According to r²SCAN+rVV10, XeF₂ adsorbed on Si-CH₃-terminated a-SiO₂ (4.1 Si-CH₃ nm⁻²) (coverage 0.69 per nm², intact) (remark: one small patch, and a learned potential made the glass; at best metastable, as a reacted form is lower in r2SCAN+rVV10) has a shortest nonbonded distance from adsorbate Xe to surface O of 3.19 Å and a largest change in Xe-F bond length on adsorption of 0.016 Å.